crystal & space group & system & method & density of states within about 0.2 eV of the Fermi level [states/eV per atom] & spin polarisation near the Fermi level [%] & largest spin moment on one atom [μB] \\
\hline
Co4Ga3Ge & P4/mmm & (110) surface, 10.0 Å film & HSE06 & 0.236 & 4.78 & 1.803 \\